First-principles data

Compound  Space group  Case  Method  Remark  Result
hexagonal Ag1 La3 S7 Sn1  P63  S-site I (site 3 of 3), site fraction 1/28  HSE06  doubtful: it includes the strain energy of another functional's geometry  substitutional energy 1.99 eV
monoclinic ordered Ga0.5Al0.5P0.5Sb0.5  Cm  -  HSE06  -  calculated minimum direct energy gap 0.984 eV; orientationally averaged effective hole mass (harmonic average) 0.260 m₀